We ran HSE06 hybrid DFT on an added Cl atom (bonded to 4 In at 2.43 to 2.79 Å; 2.5 Å into the bixbyite In2O3 from the interface) at an O vacancy with added Cl (charge +1; 2.5 Å into the bixbyite In2O3 from the interface) in a stack of amorphous Al2O3 on the (001) surface of bixbyite In2O3 (remark: one small model of the interface; includes a wider rearrangement of the stack) and found that its IAO-derived net atomic charge q(Cl) in the ground state is -0.09 e.